Simulation summary

transition-state theory on optB88-vdW//r2SCAN+rVV10 run on clean tungsten (110) surface, reaction SiMe3(NEt2) → SiMe3* + NEt2* (SiMe3(NEt2) = (diethylamino)trimethylsilane), 10 Pa gas pressure, 1.13 nm² cell (remark: r2SCAN+rVV10 missed its lab check on sticking probabilities; with estimated vibrations) finished: log10 of the forward rate constant from the adsorbed state (s⁻¹) at 250 °C = 2.2